Calculated properties

With HSE12, we obtain for ordered Bi3CuSi0.5Ge0.5Se7 (P3, No. 143) (remark: doubtful: it includes the strain energy of another functional's geometry) an energy of mixing ΔE_mix (reference states: Bi3CuSiSe7 and Bi3CuGeSe7, both in space group P63) of 0.156 meV per atom.